Calculated properties

the RPA on formation and cohesion (on r2SCAN's orbitals) predicts that tetragonal zirconium trialuminide has a cohesive energy E_coh from ACFDT-RPA of 4.42 eV atom⁻¹.

the RPA on formation and cohesion (on r2SCAN's orbitals) predicts that MnTi3N4 (space group Pm-3m) has a cohesive energy E_coh from ACFDT-RPA of 5.84 eV atom⁻¹.

When ZrN (Fm-3m) is measured, the cohesive energy is 7.25 eV per atom (NaCl type). the RPA on formation and cohesion (on r2SCAN's orbitals) predicts that rocksalt zirconium mononitride has a cohesive energy E_coh from ACFDT-RPA of 7.20 eV atom⁻¹.